Simulation summary

crystal & symmetry & case & theory & remark & highest Γ-point phonon frequency [1/cm] \\
\hline
RbOH & Cmcm, orthorhombic & +1% equibiaxial strain in (001) & PET-OMat-S+D3(BJ) (machine-learned potential) & without LO-TO splitting & 3718 \\
TaB & Fm-3m & - & optB88-vdW & without LO-TO splitting & 571 \\
Na3VO4 & I-42m & +2.4% biaxial strain in the (001) plane, other dimensions held & DFT-PBE & without LO-TO splitting & 790 \\
half-Heusler PtMnSb & - & - & DFT-PBE & without LO-TO splitting & 165 \\
ordered K$_{0.5}$Na$_{0.5}$H & P4/mmm, tetragonal & +1.5% shear deformation between [110] and [001] & RPBE+D3 & without LO-TO splitting & 760 \\
GeHfCSn & R3m & - & PET-OMAD-S (machine-learned potential) & without LO-TO splitting & 649 \\
L10 InMg & - & - & PET-OMat-S (machine-learned potential) & doubtful: it relaxed to a cell whose proportions differ from the given one's by over 8%; without LO-TO splitting & 187 \\
SnSi3 & P-4m2 & +3% biaxial strain in the (001) plane & DFT (LDA) & without LO-TO splitting & 434 \\